Computed values

We ran GGA-PBEsol on the (110) twin in C54 TiSi2 (with a the shortest axis and c the longest) (remark: not checked against measurements; a lower structure may exist) and found that its specific grain boundary energy is 1.074 J/m2.

We ran HSE on wurtzite Al0.83Sc0.17N with Lu on 16.7% of the cation sites (stress-free, one quasi-random Al32Sc8Lu8N48 cell, single domain) (remark: the same calculation in r2SCAN+rVV10 missed its lab check) and found that its piezoelectric strain coefficient d33 is 18.8 pm/V, its piezoelectric strain coefficient d31 is -7.2 pm/V, its piezoelectric strain coefficient d15 is -2.9 pm/V and its effective thin-film piezoelectric constant d33,f, clamped in plane, along c is 10.37 pm/V.